Calculated properties

Crystal; Space group; System; Theory; Remark; Surface energy [J/m2]; experimental value
(001)-oriented alpha-moly disilicide surface; -; 7.8 Å film; SevenNet-l3i5 (machine-learned potential); -; 1.66; -
PdSbTe; P213; (001) surface, 13.3 Å film; PET-OMat-S (machine-learned potential); -; 0.37; -
(100)-oriented TiVO4 surface; Cmmm; 6.4 Å film; SevenNet-l3i5 (machine-learned potential); -; 0.33; -
TaGeSi; P3212; (0001) surface, 8.9 Å film; PET-OMat-S (machine-learned potential); -; 1.68; -
B2 CoFe; Pm-3m; (110) surface, 8.0 Å film; SevenNet-0 (machine-learned potential); -; 1.96; -
gold (Au); Fm-3m; (111) surface, 9.4 Å film; PBE; -; 0.73; Au (Fm-3m): mean surface energy = 1.39 J/m² (at the melting point)
(100)-oriented N-melilite La2Si3N4O3 surface; -; 11.7 Å film; MACE-MPA-0 (machine-learned potential); -; 2.03; -
(100)-oriented RuCoNiCu surface; I-4m2; 7.1 Å film; PBEsol; -; 2.66; -
CaMg2Bi2; P-3m1; (0001) surface, 7.6 Å film; PBEsol+D3(BJ); doubtful: it includes the strain energy of another functional's geometry; 0.81; -
cadmium monoxide (CdO); Fm-3m; (110) surface, 10.1 Å film; LDA; -; 1.78; CdO (Fm-3m): mean surface energy = 0.5 J/m² (rough surface enthalpy from heat of dissolution of powder, heat of solution calorimetry)
YZnAsO; P4/nmm; (100) surface, 7.9 Å film; PBEsol; doubtful: it includes the strain energy of another functional's geometry; 0.96; -
(001)-oriented fcc zinc metal surface; -; 3.8 Å film; PBEsol; -; 1.06; Zn (phase not stated): mean surface energy = 0.868 J/m² (at melting point, in argon, zero creep)